DFT results

| compound | case | method | remark | result |
|---|---|---|---|---|
| (110)-oriented W with a (2×1) superstructure of O in threefold hollows (one O per two surface W atoms) | reaction HfCl4 → HfCl3* + Cl*, 1.13 nm² cell, gas at 10 Pa | transition-state theory on rev-vdW-DF2//r²SCAN+rVV10 | this method missed its lab check on sticking probabilities; no saddle was found | log10 of the forward rate per site in s⁻¹, ignoring the reverse reaction (250 °C) 4.1 |
| amorphous SiO2 with 4.1 OH/nm² | reaction O-H* + Ta(NtBu)(NMe2)3 → O-Ta(NHtBu)(NMe2)3* (Ta(NtBu)(NMe2)3 = (tert-butylimido)tris(dimethylamido)tantalum), 1.45 nm² cell, gas at 10 Pa | transition-state theory on optB88-vdW//r²SCAN+rVV10 | r2SCAN+rVV10 missed its lab check on sticking probabilities; no saddle was found; one patch of a glass that a learned potential made; the reference surface relaxed to a lower form; the slab has a lower form | log10 of the forward rate per site in s⁻¹, ignoring the reverse reaction (250 °C) 4.1 |
| native oxide of molybdenum, modeled as amorphous MoO3 with 4.1 OH per nm² | reaction MoCl5 → MoCl4* + Cl* at a full inhibitor layer of 3-hexyne (bound by hexyne + H* → C6H11*; 2.7 per nm²), 1.46 nm² cell, gas at 10 Pa | transition-state theory on r²SCAN+rVV10 | not checked against measurements; an unconfirmed saddle; may be too low, as electrons probably enter the slab's coarsely sampled conduction band; one patch of a glass that a learned potential made; with estimated vibrations | log10 of the forward rate per site in s⁻¹, ignoring the reverse reaction (400 °C) 4.0 |
| amorphous Al2O3 with 7.2 OH/nm² | reaction CF3COOH → C2O2F3* + H*, 1.11 nm² cell, gas at 10 Pa | transition-state theory on r²SCAN+rVV10 | this method missed its lab check on sticking probabilities; no saddle was found; one patch of a glass that a learned potential made; the slab has a lower form | log10 of the forward rate per site in s⁻¹, ignoring the reverse reaction (250 °C) 4.3 |
| clean (110) facet of Mo | reaction MoCl5 → MoCl4* + Cl* at a full inhibitor layer of pyridine (bound by pyridine → C5H4N* + ½ H2; 4.6 per nm²), 1.54 nm² cell, gas at 10 Pa | transition-state theory on optB88-vdW//r²SCAN+rVV10 | not checked against measurements; each molecule is taken to wait as the bound ion; the adsorbed precursor is ionized, so this holds only at about one per cell; with estimated vibrations | log10 of the forward rate per site in s⁻¹, ignoring the reverse reaction (400 °C) 4.1 |